NaCu2O2 (Pnma) by r²SCAN → density 5.12 g/cm^3, energy relative to the most stable decomposition products -34 meV atom⁻¹, cohesive energy of the solid 3.91 eV atom⁻¹
hexagonal K8Te7 (No. 187) by GGA-PBE → density 3.10 g/cm^3, energy relative to the most stable decomposition products 27 meV atom⁻¹, cohesive energy of the solid 2.45 eV atom⁻¹
orthorhombic BeW2B (No. 38) by GGA-PBE → density 14.71 g/cm^3, energy relative to the most stable decomposition products -63 meV atom⁻¹, cohesive energy of the solid 7.06 eV atom⁻¹, Fermi-level density of states 0.41 per eV per atom
La2Co6Ni11C3 (R-3m) by r²SCAN → density 8.27 g/cm^3, cohesive energy of the solid 5.00 eV atom⁻¹, Fermi-level density of states 0.914 per eV per atom